Within r²SCAN, the (10-14) surface of NaMg4As3 in R-3m is found to have a surface formation energy of 0.5 J/m².